First-principles data

Sc<sub>3</sub>Pt<sub>4</sub>In in R-3m, No. 166 was studied in r²SCAN, where its imaginary dielectric function ε<sub>2</sub> (interband only) at 3 eV equals 6.1 and its imaginary dielectric function ε<sub>2</sub> (interband only) at 5 eV equals 14.